DFT results

| Compound | Space group | System | Functional | Theoretical E_gap [eV] | experiment |
|---|---|---|---|---|---|
| Sn4Cu2Ni | C2/m | +2% uniaxial strain along [001] | DFT-PBEsol | 0.0 | - |
| NbCuO3 | C2/m | - | DFT-HSE06 | 2.2 | band gap = 2.0 eV (monoclinic) |
| InCuSiS4 | I-4 | +0.5% biaxial strain in the (001) plane | DFT-HSE06 | 2.7 | - |
| epsilon-Hf3N2 | - | - | r²SCAN+D3(BJ) | 0.0 | - |
| Sc2CF2 | R-3m | - | HISS | 2.3 | - |
| In2La3 | Immm | -3.6% biaxial strain in the (010) plane | WC | 0.0 | - |
| SiC | Imm2 | +3% biaxial strain in the (001) plane, other dimensions held | DFT-r2SCAN | 0.5 | unstrained SiC (α, P63mc): band gap = 3.03 eV |
| GaAlIn4N6 | Pm | +2% uniaxial strain along [100] | DFT-HSE06 | 1.2 | - |